Simulation summary

- AuCaSrSb (F-43m): DFT-PBEsol elastic constant C44 19.10 GPa, Poisson's ratio (Hill average) 0.278, longitudinal speed of sound in a polycrystal 3.416 km/s, transverse speed of sound in a polycrystal 1.894 km/s, elastic Debye temperature 208.7 K
- Pd2LaB2C (I4/mmm): DFT (r2SCAN) resistivity from phonons at 300 K (in the basal plane) 20.29 μΩ cm, resistivity from phonons at 300 K (along c) 28.00 μΩ cm, electron-phonon coupling constant λ 0.482, electrons' mean free path at 300 K 6.847 nm
- In6Te5S (Cm): r2SCAN+D3(BJ) mean electron mass 0.11 m_e
- Ti4N (Pm-3m): PET-OMat-S (machine-learned potential) longitudinal speed of sound in a polycrystal 7.431 km/s, transverse speed of sound in a polycrystal 4.141 km/s, elastic Debye temperature 563.0 K
- Sr2CaO3 (P-3m1), -1% biaxial strain in the (0001) plane: rigid-ion Morse (force field) energy relative to the unstrained cell 1.308 meV/atom, mean in-plane stress, positive in tension -1.358 GPa
- ZrMg6O8 (Fm-3m): vdW-DF2 energy of formation -3.16 eV/atom
- TaAu (P4/nmm): LAK calculated band gap 0.00 eV
- Bi4PbSnZnBe (I-4): r2SCAN+SOC density of states within about 0.2 eV of the Fermi level 0.168 states/eV per atom